DFT (r2SCAN) run on In12V(PF6)11F6 (P-3m1) finished: total magnetic moment per atom = 0.0 μ_B/atom
DFT (LDA) run on SrIr2Ge2 (I4/mmm), (001) face finished: surface energy per unit area = 1.1 J m-2